| Crystal | Space group | Case | Functional | Remark | Result |
|---|---|---|---|---|---|
| Mg-Ir-In compound MgIr2In | P4/mmm | neutral antisite Ir on the Mg sublattice, 32-atom supercell | GGA-PBEsol | - | density of states within about 0.4 eV of the Fermi level 0.420 states/eV per atom |
| ScPtZn | Cmcm | neutral Pt interstitial, 36-atom cell | vdW-DF2 | - | density of states within about 0.4 eV of the Fermi level 0.499 states/eV per atom |
| Sn6Te5 (tin telluride) | C2/m | - | r2SCAN meta-GGA | - | density of states within about 0.4 eV of the Fermi level 0.391 states/eV per atom |
| Y-Cu-Au-Zn compound Y8Cu3Au3Zn2 | I4/mmm | - | r2SCAN+rVV10 | - | density of states within about 0.4 eV of the Fermi level 0.604 states/eV per atom; energy of mixing from Y4Au3Zn and Y4Cu3Zn in the P4/mmm structure 0.219 meV/atom |
| BaZn2Si2 (barium zinc silicide) | I4/mmm | neutral O interstitial, 25-atom supercell | r2SCAN meta-GGA | - | density of states within about 0.4 eV of the Fermi level 0.211 states/eV per atom |
| Mo3ReS4Se4 | Imm2 | neutral interstitial Re, 24-atom supercell | r2SCAN meta-GGA | doubtful: the cells may differ in a second way, such as a distortion that only some of them made, so their differences needn't come from the stated change | density of states within about 0.4 eV of the Fermi level 0.174 states/eV per atom |
| HfGe2 | P3212 | Zr substituting for Hf, 1 in 9 | r2SCAN meta-GGA | - | density of states within about 0.4 eV of the Fermi level 0.342 states/eV per atom |
| Ta3B2 | P4/mbm | Ga substituting for B, 25% Ga | DFT-LDA | doubtful: the average over energy may be far from the value at the Fermi level itself, and can even change the other way | density of states within about 0.4 eV of the Fermi level 0.337 states/eV per atom |
| SiBi3S6 | Cmc21 | - | r2SCAN meta-GGA | - | density of states within about 0.4 eV of the Fermi level 0.344 states/eV per atom |
| NbMoAlC | P63mc | V substituting for Mo, 1 in 8 | r2SCAN meta-GGA | - | density of states within about 0.4 eV of the Fermi level 0.428 states/eV per atom |
| HfZr2N (hafnium zirconium nitride) | Immm | neutral O interstitial, 36-atom supercell | HISS | - | density of states within about 0.4 eV of the Fermi level 0.354 states/eV per atom |
| Fe-Pd-Ni compound Fe2Pd3Ni3 | Pmmm | neutral O interstitial, 32-atom supercell | WC | - | density of states within about 0.4 eV of the Fermi level 0.928 states/eV per atom; spin polarisation near the Fermi level -57.91 %; net spin moment of the cell 36.83 μB; largest spin moment on one atom 3.014 μB |
| Ba-Au-Sn compound Ba2AuSn3 | Fmmm | Sb at the Sn position (site 1 of 2), sublattice concentration 1/12 | GGA-PBEsol | - | density of states within about 0.4 eV of the Fermi level 0.414 states/eV per atom |
| Mn-Al compound MnAl5 | P21/m | - | GGA-PBEsol | - | density of states within about 0.4 eV of the Fermi level 0.562 states/eV per atom |
| Zr-Ni-Cu-Ga compound Zr2Ni3CuGa2 | P3m1 | - | HSE06 hybrid DFT | - | density of states within about 0.4 eV of the Fermi level 0.408 states/eV per atom |
| Y3GaN (yttrium gallium nitride) | R-3m | Al at the Ga position, sublattice concentration 1/7 | r2SCAN+rVV10 | - | density of states within about 0.4 eV of the Fermi level 0.363 states/eV per atom |